Simulation summary

| formula | symmetry | case | theory | magnetic moment [μB per atom] |
|---|---|---|---|---|
| Ni2Pt7 | #69 | - | HSE06 hybrid DFT | 0.5 |
| TaFeB | Cmcm | at 8 GPa | HSE12s | 0.8 |
| MoFe2B4 | Immm | - | DFT (PBEsol) | 0.2 |
| Mo4Rh8Co3Ni | #8 | - | DFT (PBEsol) | 0.1 |